DFT results

- Sr3(AsO4)2 (space group #166): hybrid DFT (HSE06) minimum direct CB1–CB2 splitting near the CBM (HSE06, up to 5 eV) 1.27 eV
- BeSiN2 (space group Pbam): hybrid DFT (HSE06) minimum direct CB1–CB2 splitting near the CBM (HSE06, up to 5 eV) 1.34 eV
- Nd2ThO4Te (space group #123): hybrid DFT (HSE06) (remark: without spin-orbit coupling) minimum direct CB1–CB2 splitting near the CBM (HSE06, up to 5 eV) 1.07 eV
- Ga5IrSi3O15 (space group P21/m): hybrid DFT (HSE06) minimum direct CB1–CB2 splitting near the CBM (HSE06, up to 5 eV) 0.86 eV
- Ga2TaSbO8 (space group P2/c), carriers: electrons: hybrid DFT (HSE06) minimum direct CB1–CB2 splitting near the CBM (HSE06, up to 5 eV) 0.60 eV
- GaVO4 (space group #82): hybrid DFT (HSE06) minimum direct CB1–CB2 splitting near the CBM (HSE06, up to 5 eV) 0.41 eV
- BeSi4O9 (space group C2): hybrid DFT (HSE06) minimum direct CB1–CB2 splitting near the CBM (HSE06, up to 5 eV) 1.46 eV
- CdZn3O4 (space group P3m1): hybrid DFT (HSE06) minimum direct CB1–CB2 splitting near the CBM (HSE06, up to 5 eV) 2.32 eV
- BeGaAl2GeN5 (space group #36): hybrid DFT (HSE06) minimum direct CB1–CB2 splitting near the CBM (HSE06, up to 5 eV) 0.99 eV
- CaNdAlO4 (space group I4mm): hybrid DFT (HSE06) (remark: without spin-orbit coupling) minimum direct CB1–CB2 splitting near the CBM (HSE06, up to 5 eV) 1.79 eV
- GaTaO4 (space group #109): hybrid DFT (HSE06) minimum direct CB1–CB2 splitting near the CBM (HSE06, up to 5 eV) 0.81 eV
- Tl2GeO3 (space group #36): hybrid DFT (HSE06) minimum direct CB1–CB2 splitting near the CBM (HSE06, up to 5 eV) 0.97 eV